DFT results

Q: What does PBEsol give for neutral antisite Mn on the Rh sublattice (MnRh) (next to 6 Ga and 2 Mn) in Ga2 Mn1 Rh3 (P-3m1, trigonal) (supercell size: 36 atoms, reference: pure elements)?
A: The E_form is 1.45 eV.

Q: What does r2SCAN give for a neutral vacant Ru site (VRu) (next to 8 Al) in Al2 Ru3 Ti1 (P4/mmm, tetragonal) (24 atoms/cell)?
A: The average outward displacement of the defect's nearest neighbors is 0.027 angstrom and the maximum host-atom displacement is 0.042 angstrom.

Q: What does PBEsol give for the (100) surface of HfSbTe (Immm) (9.6 Å film)?
A: The electronic DOS in a window of about ±0.2 eV centered on the Fermi energy is 0.316 states/eV per atom.

Task: estimate the B1WC result for Ag1 Cu2 P1 S4 (Pmn21, orthorhombic).
Answer: theoretical max. energy gap near EF 2.317 eV and theoretical occupied-unoccupied gap 2.317 eV